Computed values

Fm-3m SrS(100) on F-43m InAs(100) by r2SCAN+rVV10 with HSE06 band edges => VBM of the film relative to the substrate -1.84 eV, CBM of the film relative to the substrate 1.29 eV
K₂O (111) on a Te₂O₅ (100) substrate by r2SCAN+rVV10 with HSE06 band edges => VBM of the film relative to the substrate 1.03 eV, CBM of the film relative to the substrate 0.911 eV